- low-density a-InGaZnO4 (ρ = 4.75 g/cm³), O atom (neighbours Ga at 1.86 Å (which has 3 O), Zn at 2.01 Å (4 O), In at 2.22 Å (5 O); 3.04 Å from the defect) at an O vacancy (charge +1; the missing O was bonded to 2 In and 1 Ga; nearest metals Ga at 1.8 Å, In at 2.3 Å, In at 2.6 Å, Zn at 2.7 Å and Ga at 3.1 Å): LAK on r2SCAN geometries (remark: not checked against measurements; a learned potential made the glass; this form is never the stable one in HSE06) isotropic ¹⁷O hyperfine constant a_iso -42.4 MHz, oxygen-17 principal hyperfine parameter A of smallest magnitude -30.6 MHz, intermediate-magnitude principal value of the ¹⁷O hyperfine tensor -31.0 MHz, ¹⁷O HFC tensor principal value of greatest magnitude -65.6 MHz